Computed values

With PBE, we obtain for a two-dimensional (2D) nanosheet of Ta<sub>3</sub>Se<sub>5</sub>S (remark: doubtful: the cell and its end members may not have kept one structure) an energy of mixing from TaS2 and TaSe2 as such sheets of -1.246 meV/atom.
Calculations on a two-dimensional (2D) nanosheet of Ta<sub>3</sub>SeS<sub>5</sub> with revPBE (remark: doubtful: it includes the strain energy of another functional's geometry) yield an energy of mixing from TaS2 and TaSe2 as such sheets of -0.987 meV/atom.